Computed values

Formula	Space group	Case	Theory	Remark	Ionization potential [eV]
SSe<sub>2</sub>Zr	P2<sub>1</sub>/m, #11	(10-1) surface, terminated by S over 2 Se, from the bulk band edges	r²SCAN+rVV10	-	5.56
B20 GeRu	-	(100) surface, terminated by Ru over Ge, from the bulk band edges	HSE06	-	4.59
BiCuO<sub>3</sub>	Pnma, #62	(001) surface, terminated by half a layer of Bi<sub>2</sub>Cu<sub>2</sub> over O, 2 O, 2 O, O, Bi<sub>2</sub>Cu<sub>2</sub> and O, from the bulk band edges	HSE06	-	6.65
Ag<sub>2</sub>AlGaTe<sub>4</sub>	I-4, #82	(110) surface, terminated by Te over AgAl, from the bulk band edges	r²SCAN+rVV10	-	5.27
CuO<sub>10</sub>P<sub>2</sub>Ti<sub>2</sub>	P2<sub>1</sub>/c, #14	(10-2) surface, terminated by O over O and Ti, from the bulk band edges	r2SCAN	-	7.06
Ca<sub>4</sub>NiO<sub>6</sub>	R-3c, #167	(10-11) surface, terminated by Ca over O, from the bulk band edges	HSE06	-	5.79
Mg2SeS	P3m1	(10-10) surface, ending in MgSe over MgS, from the bulk band edges	HSE06	-	7.15
Ga<sub>4</sub>O<sub>8</sub>Sn	C2/m, #12	(20-1) surface, terminated by O over Ga, from the bulk band edges	HSE06	-	9.88
CaReO<sub>4</sub>Cl·2H<sub>2</sub>O	Cmcm, #63	(110) surface, terminated by O over Cl, from the bulk band edges	r2SCAN	-	7.85
BaAl2Si3O4N4	Cmc21	(110) surface, ending in Ba over N, from the bulk band edges	r2SCAN	-	4.84
Ge<sub>2</sub>MnO<sub>7</sub>Sr<sub>2</sub> melilite	-	(110) surface, terminated by GeO over 2 O, from the bulk band edges	HSE06	-	5.53
AgAlCd<sub>2</sub>Se<sub>4</sub>	I-42m, #121	(101) surface, terminated by half a layer of Ag over Se, from the bulk band edges	HSE06	-	6.27
MnF5	Pnma	(021) surface, ending in half a plane of F over F, 2 F, Mn, 2 F, half a plane of F and F, from the bulk band edges	r²SCAN+rVV10	The electron affinity lies outside the usual range, so it may be wrong	9.63
Sn4Se3S	Pm	(10-1) surface, ending in Sn over Se and S, from the bulk band edges	HSE06	-	5.03
LiIO3	Pna21	(100) surface, ending in Li over O, from the bulk band edges	r2SCAN	-	6.76
ordered RuSe<sub>0.5</sub>S<sub>1.5</sub>	P2<sub>1</sub>, #4	(001) surface, terminated by SeS over 2 Ru, from the bulk band edges	r2SCAN	-	5.32
2H delafossite CrCuO<sub>2</sub>	-	(10-10) surface, terminated by CuO<sub>2</sub> over 2 Cr, from the bulk band edges	HSE06	-	5.90
orthorhombic S<sub>3</sub>Sb<sub>2</sub>	-	(201) surface, terminated by 2 Sb over 2 S, 2 S, S (out of SbS), Sb (out of SbS), Sb, half a layer of S and 2 S, from the bulk band edges	HSE06	-	5.96
AgAs<sub>2</sub>LaZn	P3m1, #156	(10-12) surface, terminated by As over Ag, from the bulk band edges	r2SCAN	-	3.98
Al<sub>6</sub>O<sub>11</sub>Sr<sub>2</sub>	Pnnm, #58	(010) surface, terminated by 2 Al over O, from the bulk band edges	HSE06	-	7.42
BaMg5Bi4	P-3m1	(10-12) surface, ending in Mg over Mg and Bi, from the bulk band edges	HSE06	-	3.76
Cr<sub>2</sub>MoO<sub>9</sub>Sr<sub>3</sub>	P-3m1, #164	(10-11) surface, terminated by CrO<sub>2</sub> over SrO and MoO<sub>2</sub>, from the bulk band edges	HSE06	-	5.62
Sr2P2S6	P21/c	(011) surface, ending in SrS over 2 S, from the bulk band edges	r2SCAN	-	5.73
AsO<sub>4</sub>Rb<sub>3</sub>	Pnma, #62	(011) surface, terminated by Rb over RbO, from the bulk band edges	r2SCAN	-	4.51